Compound & System & Theory & d(F_ads–Mo_surf), shortest [angstrom] & Largest Mo-P bond length inside the adsorbate [angstrom] & Largest F-P bond length inside the adsorbate [angstrom] \\
\hline
Mo(PF$_{3}$)$_{6}$ on the Si-terminated tetragonal MoSi$_{2}$(112) surface at an initial Mo coverage of 19.4 atoms/nm² & 1.65 nm² cell & rev-vdW-DF2 & 2.37 & 2.38 & 1.63 \\